Calculated properties

## NbZr₃Si₂Ge₂ in Pm
vdW-DF-cx results
near-Fermi-level density of states (DOS, window half-width ≈ 0.2 eV): 0.430 states/eV per atom

## Hf2ZrTiS8 in P-42m, at 5 GPa
mBJ results
remark: doubtful
harmonic mean of the directional hole effective masses: 0.661 m0

## Al3PAs2 in Imm2
DFT (PBEsol) results
total (electronic + ionic) dielectric constant: 11

## Ge (germanium) in P6₃/mmc
MACE-MPA-0 (machine-learned potential) results
remark: without LO-TO splitting
ω_max(Γ): 92 cm⁻¹
measured: Ge (diamond, Fd-3m): highest zone-centre phonon 300.6 cm⁻¹ (Raman)

## 2H-zinc selenide
HSE06@PBE results
calculated band-gap energy: 2.4 eV
measured: band gap 2.79 eV (wurtzite, 0 K)

## Ti₃C₂Si MAX phase, +1.6% biaxial strain parallel to (0001)
DFT (PBE) results
near-Fermi-level density of states (DOS, window half-width ≈ 0.4 eV): 0.307 states/eV per atom

## InGaZnO₄ (IGZO) in R3m, -3.6% uniaxial strain parallel to [0001]
DFT (PBEsol) results
calculated smallest direct gap: 1.262 eV
measured: unstrained InGaZnO4 (R-3m): band gap 3.5 eV (single crystal)

## HfTi2VO8 in P2, +0.8% biaxial strain in the (010) plane
MACE-MPA-0 (machine-learned potential) results
atomic volume: 11 Å3/atom